DFT results

1. thortveitite-type Mg2As2O7 (110), 10.2 Å film: DFT-PBE EA 4.16 eV